one-shot HSE06 on r2SCAN+rVV10 orbitals and geometries gives a free-standing (111) slab of polar orthorhombic (Pca21) HfO2 with 5 cation layers (polar axis c, in-plane lattice relaxed, with areas as cut, with 1 × (OH⁻ added on the positive face and H⁺ added on the negative face) per 45 Å² cell) (remark: this method missed its lab check; sensitive to the arrangement of H; the k-mesh can miss a band edge) an ionization energy from the bulk VBM at the positive polar surface of 7.38 eV and an ionisation energy from the bulk band edge (polarisation's negative face) of 7.34 eV. transition-state theory on optB88-vdW//r2SCAN+rVV10 predicts that the reaction Hf(MeCp)2Me(OMe) → C14H19HfO* + H* (by C-H scission; Hf(MeCp)2Me(OMe) = methoxo(methyl)bis(methylcyclopentadienyl)hafnium) at a full inhibitor layer of butylphosphonic acid (bound by BuPO3H2 → PC4H10O3* + ½ H2; 5.7 per nm²), less one molecule per cell, on clean Ru(0001) (1.57 nm² supercell, gas pressure 10 Pa) (remark: not checked against measurements; a higher saddle may lie on the way; a product has no bond to the surface, and might desorb; an unconfirmed saddle; the reference layer relaxed to a lower form; with estimated vibrations) has a log10 of the net rate per site in s⁻¹ at 150 °C, ignoring competing reactions of -27.7, a log10 of the net rate per site in s⁻¹ at 250 °C, ignoring competing reactions of -23.3 and a log10 of the net rate per site in s⁻¹ at 350 °C, ignoring competing reactions of -20.3. rev-vdW-DF2//r2SCAN+rVV10 gives the etch step (*O)3SiF + COF2(g) → (*O)2SiF2 + *OCOF (COF2 breaking the Si-O back bond) on amorphous SiO2 with a surface OH density of 4.1 nm⁻² (at the Si atom initially bonded to one F (1.58 Å) and three O (1.60, 1.61, 1.63 Å), 1.63 Å bond cleaved, 1.45 nm² surface cell) (remark: not checked against measurements; one patch of a glass that a learned potential made; one site of one small amorphous model; the reference surface relaxed to a lower form; the surface is metastable, as it has a lower form) an adsorption energy ΔE_ads of the unreacted species (more negative = more strongly bound) of -0.41 eV and a reaction energy from separated reactants to product of -1.63 eV. DD-PBE0 gives F on O's site in amorphous InGaZnO4 (mean over sites, Fermi level at the conduction band minimum, against ½F2 and ½O2) (remark: a learned potential made the glass; not checked against measurements; some sites trap no further electrons) an E^f (q = +1) of -0.43 eV. r²SCAN gives gold at a substitutional site next to aluminum at a substitutional site in diamond cubic Si in #227 (M_tot = 2 μ_B at q = 0, M_tot = 1 μ_B at q = -1) (remark: the spin is unsure; a lower electronic state was found; such values missed their lab check) a relaxation energy in charge state 0, from the equilibrium geometry of charge state -1 of 0.11 eV, a Huang–Rhys S of the final charge state 0 after a vertical transition at the geometry of charge state -1 of 7.4, an energy of the effective phonon mode at charge 0, 1D configuration coordinate for the 0/-1 transition of 15 meV, a relaxation energy in charge state -1, from the equilibrium geometry of charge state 0 of 0.09 eV, a Huang–Rhys S of the final charge state -1 after a vertical transition at the geometry of charge state 0 of 5.9 and an energy of the effective phonon mode at charge -1, 1D configuration coordinate for the 0/-1 transition of 15 meV. transition-state theory on r2SCAN+rVV10 predicts that the reaction Mo(MeCp)(CO)2(NO) → Mo(MeCp)(CO)(NO)* + CO (Mo(MeCp)(CO)2(NO) = dicarbonyl(methylcyclopentadienyl)(nitrosyl)molybdenum) at a full inhibitor layer of acetic acid (bound by AcOH + OH* → C2H3O2* + H2O; 5.4 per nm²), less one molecule per cell, on amorphous Al2O3 with 7.2 OH per nm² (1.11 nm² cell, gas at 10 Pa) (remark: not checked against measurements; one patch of a glass that a learned potential made; the reference layer relaxed to a lower form; the slab has a lower form; with estimated vibrations) has a log10 of the prefactor of the reaction from the adsorbed state in s⁻¹ at 250 °C of 11.3 and a log10 of the surface reaction rate constant relative to the adsorbed state, k in s⁻¹, T = 250 °C of -16.9. rev-vdW-DF2 gives the band of the bend of OH bonded to three Zn (mixed with the wag of OH2 bonded to Zn; the lower in wavenumber of 2 such; 4 modes per cell) on hydroxylated (10-10) surface of wurtzite ZnO (3.0 terminal OH/nm², 3.0 bridging OH/nm², 3.0 H2O/nm²) (simulation cell of 1.3 nm²) (remark: not checked against measurements) an infrared band strength per cell for out-of-plane polarisation of 14 km/mol.